Computed values

According to LDA, InZnScO₄ (R3m) (remark: without LO-TO splitting) has an ω_max(Γ) of 643 cm-1.

According to PET-OMat-S (machine-learned potential), Ga₆PAs₂Sb₃ (Pm) (remark: without LO-TO splitting) has an ω_max(Γ) of 327 cm-1.